Computed values

formula; space group; system; method; remark; result; measured
ZrMoN2; P-6m2; (11-20) slab, slab thickness = 7.3 Å; DFT (LDA); -; WF 4.06 eV; -
CrNbC2; -; (11-20) slab, slab thickness of about 7 Å, surface indexed in the ordered cell; DFT-r2SCAN; doubtful; WF 3.84 eV; -
ZrSiN2F2; -; (010) film, about 7 Å thick (on the ordered crystal's own axes), with Cl for the outermost F; DFT-PBEsol; -; "mean NN distance 1.797 Å; thickness excluding van der Waals radii 8.370 Å; substituent–host nearest-neighbor distance in the film 2.231 Å"; -
Rh2O3(II)-type In2O3; -; (100) slab, slab thickness = 4.0 Å; DFT-PBEsol; -; ionization potential (IP) 6.09 eV; In2O3 (Ia-3): ionisation energy = 8.15 eV